Calculated properties

- cyclo-C(CH₂CH₃)CH₂CHCHCHCH_ads at the Ru(101̄5) surface: rev-vdW-DF2 total net Bader charge summed over the adsorbate atoms -0.28 e, Δφ on adsorption at 1.35 nm² per adsorbate -0.74 eV, wavenumber of the stiffest harmonic adsorbate mode 3075 cm⁻¹
- BN(CH₃)₂_ads on molybdenum (110): rev-vdW-DF2 total net Bader charge summed over the adsorbate atoms -0.55 e, Δφ on adsorption at 1.12 nm² per adsorbate -0.63 eV, wavenumber of the stiffest harmonic adsorbate mode 2995 cm⁻¹
- Zr(NEtMe)4 adsorbed on α-cristobalite SiO2(101) with 4.9 Si-CH3 per nm², molecular adsorption, coverage 0.61 nm⁻²: r²SCAN+rVV10 q_ads (Bader, net) 0.01 e, vacuum-level change caused by the adsorbate 0.08 eV
- CHC(O)CCHCHC_ads on rhodium (211): rev-vdW-DF2 total net Bader charge summed over the adsorbate atoms -0.99 e, Δφ on adsorption at 1.07 nm² per adsorbate -0.31 eV, wavenumber of the stiffest harmonic adsorbate mode 3032 cm⁻¹